Computed values

We ran rev-vdW-DF2 on cyclo[CCCH2CH2CCCH2CH] adsorbed on Rh(211) and found that its d_min(C–Rh), adsorbate C to surface Rh is 2.02 Å and its length of the longest C-C bond within the adsorbed species is 1.58 Å.